Sn₂C₃Si₃ in Pm, no. 6 | DFT-LDA | density of states within about 0.2 eV of the Fermi level 0.259 states/eV per atom
Zr4GaAlC2 in P-6m2 | DFT (PBE) | density of states within about 0.2 eV of the Fermi level 0.341 states/eV per atom
ReMoS₃Se in P3m1, no. 156, 6 GPa | DFT-LDA | density of states within about 0.2 eV of the Fermi level 0.514 states/eV per atom
PtPb₂ in P3̄m1, no. 164 | r²SCAN+rVV10 | density of states within about 0.2 eV of the Fermi level 0.445 states/eV per atom | mean Fermi velocity 9.988 10⁵ m/s
InGaPSb in P3m1, no. 156 | RPBE | density of states within about 0.2 eV of the Fermi level 0.155 states/eV per atom | mean Fermi velocity 3.369 10⁵ m/s
PtNi₂ in I4/mmm, no. 139 | LDA (VWN) | density of states within about 0.2 eV of the Fermi level 1.739 states/eV per atom | mean Fermi velocity 2.668 10⁵ m/s | spin polarisation near the Fermi level -65.80 % | largest spin moment on one atom 0.688 μB
bcc elemental iron | r2SCAN meta-GGA | density of states within about 0.2 eV of the Fermi level 0.749 states/eV per atom | mean Fermi velocity 4.411 10⁵ m/s | spin polarisation near the Fermi level -67.60 % | shear modulus (Hill average) 66.69 GPa | Young's modulus (Hill average) 178.0 GPa | elastic constant C11 227.6 GPa [experiment: shear modulus 82 GPa (α bcc), Young's modulus 200 GPa (bcc, 298 K), C11 230 GPa (single crystal, 300 K)]
Pd₃Au₃Sn₂ in Pmm2, no. 25, at the lattice parameters of Pd₃Cu₃Sn₂ | DFT (PBEsol) | density of states within about 0.2 eV of the Fermi level 0.325 states/eV per atom